First-principles data

Formula & Case & Method & Remark & Interatomic distance between bonded O and Ir atoms [Å] & r(O_surf–C_ads) [Å] & r(O_surf–Al_ads) [Å] \\
\hline
Ir(111) surface with a 1/4 ML (2×2) oxygen overlayer in fcc hollow sites & surface O atom (bonded to Ir, and to C and Al of the adsorbate; 0.9 Å above the adsorbate-free surface's top heavy atom) beside reacted AlMe2(OiPr) (split into C4H10AlO (on Ir and O) and CH3 (on O)), at a coverage of 0.98/nm² & r2SCAN+rVV10 & other products may be lower & 2.14 & 1.42 & 1.81 \\